Task: estimate the PBEsol result for TaMo₂N₃ (space group P-6m2, hexagonal).
Answer: formation energy -0.77 eV per atom